First-principles data

formula & space group & case & theory & remark & result \\
\hline
low quartz (silica) & - & nearest-neighbor As$_{Si}$–Ge$_{Si}$ pair, charge 0, spin 1/2, about C1 symmetry, nucleus: O with 1 Si at 1.63 Å and 1 As at 1.81 Å, 1.81 Å from the atom with the most spin & DD-PBE0 on HSE06 geometries & this charge is never the stable one & ¹⁷O hyperfine coupling (A$_{xx}$ + A$_{yy}$ + A$_{zz}$)/3 -112 MHz; electron–nuclear dipolar coupling constant T for ¹⁷O (A∥ = A$_{iso}$ + 2T) -43.8 MHz; eQV_zz/h at the ¹⁷O nucleus -6.32 MHz; N↑ − N↓ in the atom's Voronoi cell 0.244 electrons \\
a-In–Ga–Zn–O with cation ratio In:Ga:Zn = 1:3:6 & - & O atom (bonded to 2 Ga and 2 Zn at 1.89 to 2.24 Å), sample 1, generated by quenching, no defect introduced & DFT-r2SCAN & such values missed their lab check; a learned potential made the glass & C_Q (e²qQ/h) of ¹⁷O -2.04 MHz; asymmetry η$_{Q}$ of the quadrupole coupling tensor 0.56 \\
[In(NH$_{3}$)(OH)(H$_{2}$O)$_{4}$]²⁺ in aqueous solution & - & six-coordinate octahedral, total spin 0 & B3LYP-D4/C-PCM with no outer waters & - & highest harmonic vibrational frequency 3804 cm⁻¹ \\
intermetallic Li$_{2}$AgAl & F$\bar{4}$3m & (110) single crystal, in-plane transport perpendicular to [1$\bar{1}$0], fully diffuse surface scattering (p = 0) & r²SCAN + a Boltzmann size-effect model & not checked against measurements; its bulk resistivity comes from a calculation that missed its lab check & resistivity of a 5 nm wide square wire at 295 K 23.7 uOhm cm; resistivity of a 10 nm wide square wire at 295 K 15.2 uOhm cm; resistivity of a 20 nm wide square wire at 295 K 10.8 uOhm cm \\